r2SCAN on HSE06 geometries predicts that a La atom occupying a Hf lattice site in HfO2 [Pca21, orthorhombic] (charge +2, spin 3/2, about C1 symmetry, nucleus: O with 2 Hf at 2.01 to 2.12 Å, 1 O at 2.29 Å and 1 La at 2.48 Å, 2.29 Å from the atom with the most spin) (remark: a lower, rearranged state exists; the ground state is unsure; the defect's images may have set the spin's place; the electron may be partly the host's own; in a test radical the isotropic part was over 25% off the all-electron value) has a ¹⁷O Fermi contact term of -20.0 MHz and an A_dip(¹⁷O) (A∥ = A_iso + 2A_dip) of -19.1 MHz.

r2SCAN on HSE06 geometries gives the Ga-vacancy pair (Ga_Zr–V_O) in monoclinic ZrO2 (charge 0, spin 1/2, on the O site with 3 Zr at a mean 2.09 Å, about C1 symmetry, nucleus: O with 1 Ga at 1.91 Å and 2 Zr at 2.04 to 2.16 Å, 4.04 Å from the atom with the most spin) (remark: this charge is never the stable one; in a test radical the isotropic part was over 25% off the all-electron value) a ¹⁷O Fermi contact term of -22.0 MHz and an A_dip(¹⁷O) (A∥ = A_iso + 2A_dip) of -2.70 MHz.

PBEsol on HSE06 geometries gives a Cr atom occupying a Hf lattice site in ordered Hf0.5Zr0.5O2 [Pc, monoclinic] (polar orthorhombic phase, Hf and Zr in alternate (001) planes, charge +1, spin 1/2, about C1 symmetry, nucleus: O with 1 Cr at 1.83 Å, 1 Hf at 2.09 Å and 1 Zr at 2.24 Å, 1.83 Å from the atom with the most spin) (remark: may be spin-contaminated) a ¹⁷O Fermi contact term of 3.34 MHz, an A_dip(¹⁷O) (A∥ = A_iso + 2A_dip) of -5.37 MHz, an e²qQ/h for ¹⁷O of -3.23 MHz and an atomic spin population (Voronoi partitioning) of 0.008 electrons.

r2SCAN on HSE06 geometries predicts that Zn on Al's site next to a vacancy of Al in alpha-Al2O3 [R-3c] (charge -2, spin 1, about C1 symmetry, nucleus: O with 3 Al at 1.82 to 2.01 Å and 1 Zn at 2.15 Å, 4.92 Å from the atom with the most spin) (remark: in a test radical the isotropic part was over 25% off the all-electron value) has a ¹⁷O Fermi contact term of -17.7 MHz and an A_dip(¹⁷O) (A∥ = A_iso + 2A_dip) of -10.7 MHz.